formula & space group & system & theory & remark & result & measured \\
\hline
MgCd$_{2}$Te$_{3}$ (magnesium cadmium telluride) & Cc & iron at an interstitial site & the study of a defect (r²SCAN+rVV10, against HSE06's band edges) & - & E$_{form}$ (mid-gap Fermi level, growth conditions favoring the defect) 2.14 eV; ΔE$_{f}$ of the interstitial (E$_{F}$ at mid-gap, μ of the pure element) 2.14 eV & - \\
intermetallic Y$_{2}$Cd & I4/mmm & - & DFT-r2SCAN & - & net magnetic moment μ 0.00 μ_B/atom & - \\
La3Sb2S & Fddd & - & rev-vdW-DF2 & - & formation energy from the elements -1.58 eV/atom & - \\
LiBiSiO4 & Pna21 & - & DFT-r2SCAN & - & theoretical density 5.78 g/cm3; energy above the lowest-energy combination of other phases 26 meV/atom; cohesive energy of the solid 5.13 eV/atom & - \\
Zr$_{2}$Ir$_{3}$Si$_{5}$ (zirconium iridium silicide) & Ibam & (101) surface plane & the study of adsorption in HSE06+D4 (starting from r²SCAN's structures) & - & adsorption energy E$_{ads}$ of CO calculated using HSE06 with the D4 dispersion correction -1.85 eV & - \\
BaGeTeO$_{6}$ & P-6c2 & (0001) surface plane & DFT-r2SCAN & - & energy of adsorption of H$_{2}$O at a metal or metalloid ion site -1.12 eV; energy of adsorption of NH$_{3}$ at a metal or metalloid ion site -0.87 eV; adsorption energy difference (H$_{2}$O minus NH$_{3}$) at a metal or metalloid cation site -0.25 eV & - \\
Sr$_{2}$Pd$_{6}$Ge (strontium palladium germanide) & C2/m & carbon at an interstitial site & DFT-r2SCAN & - & binding energy of an extra carbon atom to the host lattice -1.52 eV; lattice volume expansion due to a single carbon interstitial 13.3 Å^3; ΔM$_{tot}$ of the cell on adding one C atom 0.00 μ_B & - \\
La2Ni21B6 & Fm-3m & - & DFT-r2SCAN & - & formation energy from the elements -0.24 eV/atom & - \\
LaKSiSe$_{4}$ & P2$_{1}$ & - & r²SCAN+rVV10 & - & bulk modulus B$_{0}$ 24 GPa & - \\
ScZr$_{3}$N$_{4}$ (scandium zirconium nitride) & Pm-3m & - & DFT-r2SCAN & - & shear modulus 170 GPa; E 418 GPa & - \\
intermetallic MnFe$_{6}$Ga$_{6}$ & R-3m & (11-20) surface plane & RPBE & - & RPBE-calculated hydrogen adsorption energy ΔE_H* -0.36 eV; adsorption energy of OH calculated with the RPBE functional -0.07 eV; RPBE adsorption energy of H relative to that of OH -0.29 eV & - \\
intermetallic Ti$_{8}$Mo$_{2}$Os & C2/m & - & DFT-r2SCAN & - & net magnetic moment μ 0.00 μ_B/atom & - \\
ferroelectric TaLiO$_{3}$ & R3c & - & DFT-r2SCAN & - & ε$_{∞}$ (r2SCAN) 4.62 & electronic permittivity = 4.53 (single crystal, along c, 300 K, infrared reflectivity fit) \\
MnSnI$_{4}$ (manganese tin iodide) & C2/m & - & r²SCAN+U & - & bulk modulus B$_{0}$ 10 GPa & - \\
CaMnSnO4 & Pmc21 & - & r²SCAN+U & - & bulk modulus B$_{0}$ 146 GPa & - \\
MgCdZn2O4 & I-42m & - & DFT-r2SCAN & - & formation energy from the elements -1.80 eV/atom & - \\
Ce$_{3}$P$_{2}$Te & P-3m1 & - & DFT-r2SCAN & - & shear modulus 42 GPa; E 104 GPa & - \\
CsAlBr$_{4}$ (cesium aluminum bromide) & Pnma & (001) surface plane & band alignment in G0W0 (on r²SCAN's bands) & about 0.9 eV less on a face of like energy; the crystal distorts in a learned potential & quasiparticle ionisation energy (IE) from G_0W_0 9.55 eV; E$_{vac}$ − E$_{CBM}$ (G0W0, most stable face) 2.19 eV & - \\
Sr$_{2}$NiGe$_{3}$ (strontium nickel germanide) & Fmmm & (110) surface plane, no spin & DFT-PBEsol & - & workfunction 3.46 eV & - \\
CrSmO$_{4}$Br & C2/m & - & r²SCAN+rVV10 & - & mean atomic volume 17.1 A^3/atom & - \\
moganite (SiO$_{2}$) & - & - & r²SCAN+rVV10 & - & formation energy from the elements -3.05 eV/atom & SiO2 (alpha, P3121): formation enthalpy = -910.94 kJ/mol (298 K) \\
Mg3Zn2Te5 & I-4m2 & - & HSE06 with spin-orbit coupling where it matters, averaged at 300 K, over all directions & - & direction-averaged hole mass from HSE06 0.88 mₑ & - \\
Mn3Ir & P63/mmc & (0001) surface & DFT-r2SCAN & - & E$_{ad}$ of H using r²SCAN -0.647 eV; r2SCAN E$_{ad}$(CO) -2.18 eV; r²SCAN adsorption energy difference ΔE_H − ΔE_CO 1.53 eV & - \\
SrCa$_{2}$CdO$_{4}$ (strontium calcium cadmium oxide) & Cmmm & (010) surface plane & r²SCAN+rVV10 & - & electron affinity E$_{ea}$ calculated with a semilocal XC functional 1.08 eV; IE (semilocal DFT) 4.25 eV & - \\